DFT results

N$_3$YZr$_2$ [P$\bar{3}$m1, #164] was studied in r2SCAN, where its ρ(300 K) for 8 nm × 8 nm wire (r2SCAN, SOC-corrected where applicable) equals 29.6 μΩ cm, its electron Drude lifetime τ$_D$ at room temperature from r2SCAN, with spin–orbit correction if any equals 6.7 fs, its Ziman resistivity ρ$_e$-ph at T = 77 K (r²SCAN plus SOC correction, if any) equals 1.51 μΩ cm, its plasma frequency (r2SCAN, with any SOC correction) equals 6.20 eV, its r2SCAN phonon-limited temperature coefficient of resistivity α at room temperature with any correction for spin-orbit coupling equals 0.441 % per K and its ρ$_{max}$/ρ$_{min}$ over crystal directions equals 1.17.
Zr2ZnC [Cmcm] was studied in r2SCAN, where its ρ(300 K) for 8 nm × 8 nm wire (r2SCAN, SOC-corrected where applicable) equals 38.3 μΩ cm, its electron Drude lifetime τ$_D$ at room temperature from r2SCAN, with spin–orbit correction if any equals 12.8 fs, its Ziman resistivity ρ$_e$-ph at T = 77 K (r²SCAN plus SOC correction, if any) equals 4.40 μΩ cm, its plasma frequency (r2SCAN, with any SOC correction) equals 3.42 eV, its relative temperature coefficient of the electron-phonon resistivity, d(ln ρ)/dT, at room temperature equals 0.401 % per K and its r2SCAN electrical resistivity anisotropy ratio (max/min, including any SOC correction) equals 2.35.